Simulation summary

formula & symmetry & theory & remark & result \\
\hline
K$_3$Sc$_2$V$_3$O$_{12}$ & Ia$\bar{3}$d & r²SCAN & - & strongest infrared line 749 cm⁻¹; strength of the strongest infrared line 7074 km/mol per formula unit; strength per volume of all the infrared lines 78.00 km/mol per Å³; share of the strongest infrared line in the strength of all 33 %; highest vibration at Γ, without the longitudinal shift 932 cm⁻¹ \\
CsYMgTe$_3$ & Cmcm & r²SCAN & - & strongest infrared line 119 cm⁻¹; strength of the strongest infrared line 355 km/mol per formula unit; strength per volume of all the infrared lines 4.95 km/mol per Å³; share of the strongest infrared line in the strength of all 31 %; highest vibration at Γ, without the longitudinal shift 289 cm⁻¹ \\
Ti$_2$PoO$_6$ & P$\bar{3}$1m & r²SCAN & with a line 87% as strong at 244 cm⁻¹ & strongest infrared line 85 cm⁻¹ \\
Li3Sr3H7I2 & P4mm & PBEsol & - & strongest infrared line 775 cm⁻¹; strength of the strongest infrared line 4551 km/mol per formula unit; strength per volume of all the infrared lines 70.36 km/mol per Å³; share of the strongest infrared line in the strength of all 24 %; highest vibration at Γ, without the longitudinal shift 1120 cm⁻¹ \\